Calculated properties

Task: estimate the transition-state theory on rev-vdW-DF2//r2SCAN+rVV10 (no better than guessing on published processes) result for the initial uptake of MoCl5 after the inhibitor aniline (100 Pa; a full layer wherever it stays) on bare Mo(110) versus β-Si3N4(0001) with 6.0 OH and 6.0 NH per nm² (precursor at 10 Pa) (remark: this method missed its lab check on sticking probabilities; first steps on ideal surfaces, not a film's selectivity; the slab has a lower form; this approach missed its lab check on selectivity; uptake on hydroxylated Si3N4 may be too high).
Answer: log₁₀ of the uptake selectivity ratio, Mo(110) over hydroxylated Si3N4, at 400 °C 2.7 and log₁₀ of the uptake selectivity ratio, Mo(110) over hydroxylated Si3N4, at 550 °C 2.1